DFT results

Crystal; Case; Theory; Remark; Energy of the transition state relative to the neutral passivated site alone and an electron at the conduction edge of Si0.75Ge0.25 [eV]; Energy of the final state relative to the neutral passivated site alone and an electron at the conduction edge of Si0.75Ge0.25 [eV]
Si dangling bond back-bonded to one Ge, one O and one Si near the interface of HfO2/SiO2 on Si0.75Ge0.25(001) pseudomorphically strained to Si; 0.6 Å into the Si0.75Ge0.25 from interface 1, the upper (001) face of Si0.75Ge0.25 against SiO2, total charge -1, reaction: Si-H → bare Si + H in a nearby bond; DFT-HSE06; "one path at one site in one model; the bonds that change differ from those named; this method missed its lab check"; 2.63; 2.09